We ran r2SCAN on r2SCAN+rVV10 geometries on a C atom (in a molecule with no bond to the surface; bonded to H, 2 C and Ru; C-C 1.43 to 1.52 Å, C-Ru 2.16 Å; one of 4 alike) of intact adsorbed (benzene)(1,3-cyclohexadiene)ruthenium on hydroxylated α-Al2O3(0001) termination with 15.3 μ-OH/nm² (coverage 0.73 per nm²) and found that its Bader effective charge of carbon in the ground state is -0.11 e, its atoms-in-molecules (AIM) charge on C with the core vacancy present and its charge counted is -1.13 e, its Bader electron gain ΔN of the adsorbate in response to core ionization (overestimates the transferred charge) is 0.05 and its range of initial-state C 1s core-level shifts among like atoms (max − min) is 0.25 eV.
When a C atom (bonded to 3 H and C; one of 3 alike) of intact adsorbed dicobalt hexacarbonyl tert-butylacetylene on Ir(111)-(2×2)-O (θ = 1/4, fcc sites) (coverage 0.98 per nm²) is calculated with r2SCAN on r2SCAN+rVV10 geometries (remark: at best metastable, as a reacted form is lower), the Bader effective charge of carbon in the ground state is -0.02 e, the Bader electron gain ΔN of the adsorbate in response to core ionization (overestimates the transferred charge) is 0.60 and the range of initial-state C 1s core-level shifts among like atoms (max − min) is 0.26 eV.
We ran DFT (r2SCAN) on carbon at an interstitial site in tetragonal ruthenium oxide (RuO2) (P42/mnm) (another low site, C next to 3 O, host Ru displaced off the lattice sites, 1.12 Å from the nearest ideal Ru site) (remark: run without spin, though r2SCAN would give the crystal moments) and found that its Bader charge on C is 2.30 e and its volume of the C atom's Bader basin is 2.8 Å3.
We ran r2SCAN on r2SCAN+rVV10 geometries on a C atom (bonded to 3 H and Ga; one of 3 alike) of intact adsorbed GaMe3 on α-quartz SiO2(10-10) with 7.6 vicinal silanols per nm² (coverage 0.76 per nm²) and found that its Bader effective charge of carbon in the ground state is -0.42 e, its atoms-in-molecules (AIM) charge on C with the core vacancy present and its charge counted is -1.22 e, its Bader electron gain ΔN of the adsorbate in response to core ionization (overestimates the transferred charge) is 0.07 and its range of initial-state C 1s core-level shifts among like atoms (max − min) is 0.36 eV.
When a C atom (in C7H11HfN; bonded to 3 H and N; one of 2 alike) of the adsorbed product of the step O-H* + O-Hf(C5H5)(NMe2)2* → (O)2Hf(C5H5)(NMe2)* + HNMe2 (earlier: HfCp(NMe2)3 binds at O-H and loses NMe2 as HNMe2) on amorphous HfO2 with a surface OH density of 6.7 nm⁻² (coverage 0.84 per nm²) is calculated with r2SCAN on r2SCAN+rVV10 geometries (remark: one small patch, and a learned potential made the glass; the product may have lower forms), the Bader effective charge of carbon in the ground state is 0.30 e, the atoms-in-molecules (AIM) charge on C with the core vacancy present and its charge counted is -0.79 e, the Bader electron gain ΔN of the adsorbate in response to core ionization (overestimates the transferred charge) is 0.13 and the range of initial-state C 1s core-level shifts among like atoms (max − min) is 0.16 eV.
We ran r2SCAN on r2SCAN+rVV10 geometries on a C atom (in C2H5; bonded to 2 H and C, and to Ge of the surface) of reacted ZnEt2 (split into C2H6OZn (with OH from the slab, on O) and C2H5 (on Ge)) on dimerized Ge(100) (2×1) fully covered by OH/H pairs, one per dimer, with the OH groups in line along one side of the row (coverage 0.78 per nm²) (remark: other products may be lower) and found that its Bader effective charge of carbon in the ground state is -0.31 e, its atoms-in-molecules (AIM) charge on C with the core vacancy present and its charge counted is -1.19 e and its Bader electron gain ΔN of the adsorbate in response to core ionization (overestimates the transferred charge) is 0.48.
When a C atom (bonded to H and C, and to 3 Ru of the surface) of intact adsorbed dicobalt hexacarbonyl tert-butylacetylene on adsorbate-free Ru (0001) facet (coverage 0.63 per nm²) is calculated with r2SCAN on r2SCAN+rVV10 geometries (remark: partly dissociated, with a bond stretched by over 18%), the Bader effective charge of carbon in the ground state is -0.43 e, the atoms-in-molecules (AIM) charge on C with the core vacancy present and its charge counted is -1.10 e and the Bader electron gain ΔN of the adsorbate in response to core ionization (overestimates the transferred charge) is 1.06.
When a C atom (in C2H3O2; bonded to 3 H and C) of reacted acetic acid (split into C2H3O2 (on Si) and H (on N)) on bare β-Si3N4 (10-10) surface (coverage 0.76 per nm²) is calculated with r2SCAN on r2SCAN+rVV10 geometries (remark: other products may be lower), the Bader effective charge of carbon in the ground state is -0.02 e.
When a C atom (in C5H5Ru; bonded to H, 2 C and Ru; one of 5 alike) of the adsorbed product of the step RuCp2 → Ru(C5H5)* + C5H5* on adsorbate-free Al (111) facet (coverage 0.91 per nm²) is calculated with r2SCAN on r2SCAN+rVV10 geometries (remark: the product may have lower forms), the Bader effective charge of carbon in the ground state is -0.12 e, the atoms-in-molecules (AIM) charge on C with the core vacancy present and its charge counted is -1.24 e, the Bader electron gain ΔN of the adsorbate in response to core ionization (overestimates the transferred charge) is 0.78 and the range of initial-state C 1s core-level shifts among like atoms (max − min) is 0.07 eV.
When a C atom (bonded to H, C and 2 Co) of intact adsorbed dicobalt hexacarbonyl tert-butylacetylene on bare monoclinic-phase ZrO2 (-111) substrate (coverage 0.75 per nm²) is calculated with r2SCAN on r2SCAN+rVV10 geometries (remark: at best metastable, as a reacted form is lower; less sure, as electrons probably drifted into a level that the hole pulls down), the atoms-in-molecules (AIM) charge on C with the core vacancy present and its charge counted is -1.24 e and the Bader electron gain ΔN of the adsorbate in response to core ionization (overestimates the transferred charge) is 0.16.
We ran r2SCAN on r2SCAN+rVV10 geometries on a C atom (bonded to H and 2 C, and to 3 Co of the surface) of intact adsorbed CoCp2 on adsorbate-free Co (0001) facet (coverage 1.19 per nm²) (remark: partly dissociated, with a bond stretched by over 18%; at best metastable, as a reacted form is lower) and found that its Bader effective charge of carbon in the ground state is -0.26 e, its atoms-in-molecules (AIM) charge on C with the core vacancy present and its charge counted is -1.23 e and its Bader electron gain ΔN of the adsorbate in response to core ionization (overestimates the transferred charge) is 0.79.
We ran r2SCAN on r2SCAN+rVV10 geometries on a C atom (in C8H20N2OTa; bonded to 2 H, N and C; C-N 1.46 Å, C-C 1.52 Å) of the adsorbed product of the step O-Ta(NtBu)(NEt2)2* + H2O → O-Ta(NtBu)(NEt2)(OH)* + HNEt2 (earlier: Ta(NtBu)(NEt2)3 binds at O-H and loses NEt2 as HNEt2) on amorphous Ta2O5 with 4.7 OH per nm² (coverage 0.79 per nm²) (remark: one small patch, and a learned potential made the glass; the surface is metastable, as it has a lower form; the product may have lower forms) and found that its Bader effective charge of carbon in the ground state is 0.41 e, its atoms-in-molecules (AIM) charge on C with the core vacancy present and its charge counted is -0.74 e and its Bader electron gain ΔN of the adsorbate in response to core ionization (overestimates the transferred charge) is 0.09.
We ran r2SCAN on r2SCAN+rVV10 geometries on a C atom (in C12H33HfN4; bonded to 3 H and C; one of 4 alike) of reacted Hf(NEtMe)4 (turned into C12H33HfN4 (with H from the slab, on Ga and O)) on amorphous InGaZnO4 with 6.9 OH per nm² (coverage 0.43 per nm²) (remark: one small patch, and a learned potential made the glass; the surface is metastable, as it has a lower form; other products may be lower) and found that its Bader effective charge of carbon in the ground state is -0.05 e, its atoms-in-molecules (AIM) charge on C with the core vacancy present and its charge counted is -1.10 e, its Bader electron gain ΔN of the adsorbate in response to core ionization (overestimates the transferred charge) is 0.13 and its range of initial-state C 1s core-level shifts among like atoms (max − min) is 0.27 eV.
When a C atom (in C5HF6O2; bonded to H and 2 C) of reacted hexafluoroacetylacetone (enol) (split into C5HF6O2 (on Zn) and H (on O)) on fluorinated wurtzite ZnO(10-10), with 11.9 F per nm² (coverage 0.75 per nm²) is calculated with r2SCAN on r2SCAN+rVV10 geometries (remark: the surface is metastable, as it has a lower form; other products may be lower), the Bader effective charge of carbon in the ground state is -0.03 e, the atoms-in-molecules (AIM) charge on C with the core vacancy present and its charge counted is -1.26 e and the Bader electron gain ΔN of the adsorbate in response to core ionization (overestimates the transferred charge) is 0.19.
We ran r2SCAN on r2SCAN+rVV10 geometries on a C atom (bonded to 3 H and N; C-N 1.49 Å; one of 2 alike) of intact adsorbed Hf(NMe2)4 on AlN(0001), with three F for every four top Al atoms (coverage 1.00 per nm²) (remark: the slab has an unscreened polarization field; partly dissociated, with a bond stretched by over 18%; a bond of the surface opens) and found that its Bader effective charge of carbon in the ground state is 0.24 e, its atoms-in-molecules (AIM) charge on C with the core vacancy present and its charge counted is -0.86 e, its Bader electron gain ΔN of the adsorbate in response to core ionization (overestimates the transferred charge) is 0.13 and its range of initial-state C 1s core-level shifts among like atoms (max − min) is 0.20 eV.
We ran r2SCAN on r2SCAN+rVV10 geometries on a C atom (bonded to H and 2 C; one of 3 alike) of intact adsorbed pyridine on F-covered anatase TiO2(101) surface with 5.2 nm⁻² terminal and 5.2 nm⁻² bridging F (coverage 0.86 per nm²) and found that its Bader effective charge of carbon in the ground state is 0.12 e, its atoms-in-molecules (AIM) charge on C with the core vacancy present and its charge counted is -1.21 e, its Bader electron gain ΔN of the adsorbate in response to core ionization (overestimates the transferred charge) is 0.14 and its range of initial-state C 1s core-level shifts among like atoms (max − min) is 0.33 eV.